Simulation summary

* tetragonal Fe2RhPd in P4/mmm, tetragonal, Li substituting for Pd (Li_Pd), 1 in 8: DFT (r2SCAN) DOS near EF (about ±0.4 eV) 0.573 states/eV per atom, total spin magnetic moment of the cell 0.000 μ_B, maximum atom-resolved spin moment 3.146 μ_B
* monoclinic ScHf5C6 in C2/m, monoclinic, vanadium substituting for Hf (site 1 of 3), 1 in 20: DFT-PBEsol DOS near EF (about ±0.4 eV) 0.209 states/eV per atom
* C15 LuRh2 in Fd-3m, cubic, neutral N at an interstitial site (N_i), 24-atom cell: hybrid DFT (HSE06) DOS near EF (about ±0.4 eV) 0.543 states/eV per atom
* hexagonal Ti4AuC2As in P-6m2, hexagonal, Li substituting for Au (Li_Au), 1 in 4: vdW-DF-cx DOS near EF (about ±0.4 eV) 0.678 states/eV per atom
* Ag9Zn2Ga in P4/mmm: DFT-PBEsol DOS near EF (about ±0.4 eV) 0.301 states/eV per atom
* orthorhombic MgZr3N in Cmcm, orthorhombic, Ti substituting for Zr (Ti_Zr) (15-fold site), 1 in 18: DFT (r2SCAN) DOS near EF (about ±0.4 eV) 0.613 states/eV per atom
* Fe3CoP4 in Pm, Mn substituting for Co, 1 in 4: DFT-PBEsol DOS near EF (about ±0.4 eV) 0.544 states/eV per atom, total spin magnetic moment of the cell 4.651 μ_B, maximum atom-resolved spin moment 0.600 μ_B
* orthorhombic Ti5Al in Cmmm, orthorhombic: WC DOS near EF (about ±0.4 eV) 1.312 states/eV per atom